Computed values

With r2SCAN+rVV10, we obtain for cubic potassium hexahydridosilicate (space group Fm-3m) a formation energy from the elements of -0.3 eV atom⁻¹. Calculations on nitryl hexafluorobromate (space group P1) with r2SCAN+D4 yield a formation energy from the elements of -0.8 eV atom⁻¹. With r2SCAN+rVV10, we obtain for SnTa2O6 (space group C2/c) a formation energy from the elements of -2.8 eV atom⁻¹. Calculations on NaBa3Cl7 (space group P63) with r2SCAN+rVV10 yield a formation energy from the elements of -2.8 eV atom⁻¹. Calculations on Ti3Se4 (space group C2/m) with r2SCAN meta-GGA yield a formation energy from the elements of -1.4 eV atom⁻¹. Calculations on BaIrSb (space group P213) with r2SCAN meta-GGA yield a formation energy from the elements of -0.8 eV atom⁻¹. Calculations on Zr2NSe2 (space group R-3m) with r2SCAN meta-GGA yield a formation energy from the elements of -1.6 eV atom⁻¹. Calculations on LaLu2Rh (space group P4/mmm) with r2SCAN meta-GGA yield a formation energy from the elements of -0.5 eV atom⁻¹. Calculations on CaCdI4 (space group P2/m) with r2SCAN+rVV10 yield a formation energy from the elements of -1.3 eV atom⁻¹. With r2SCAN meta-GGA, we obtain for Ba2YbTl2H2 (space group I4/mmm) a formation energy from the elements of -0.6 eV atom⁻¹. With DFT-LDA, we obtain for YSiB3O8 (space group P212121) a formation energy from the elements of -3.1 eV atom⁻¹. With r2SCAN meta-GGA, we obtain for Li2MgSi (space group P-6m2) a formation energy from the elements of -0.2 eV atom⁻¹.